First-principles data

r²SCAN predicts that amorphous 81SiO2-10.1B2O3-8.9La2O3 (mol%) (remark: a learned potential made the glass) has a static dielectric constant of 5.89.
r2SCAN with HSE06's shift predicts that a-Ge21Sb39Te40 (remark: a learned potential made the glass) has an index of refraction (n) for 1550 nm light of 5.430.